Calculated properties

We ran PET-OMat-S (machine-learned potential) on RuCoPt2Si8 (P2/m) and found that its softest optical mode frequency at q = 0 (negative if unstable) is 67.22 1/cm.
When LiHS (Ama2) (+2.25% shear strain between [001] and [010]) is calculated with PBEsol, the total energy per atom referenced to zero strain is 0.536 meV per atom and the shear stress τ is 0.501 GPa.
When orthorhombic SiS2 (+2.4% biaxial strain in the (001) plane) is calculated with PBE+D2, the mean high-frequency relative permittivity is 4.028 and the long-wavelength refractive index n_∞ averaged over polarisation directions is 2.007.
We ran LDA on ZrSe2 (P-3m1) (-1.5% uniaxial strain along [11-20]) (remark: without LO-TO splitting) and found that its highest Γ-point phonon frequency is 254 1/cm.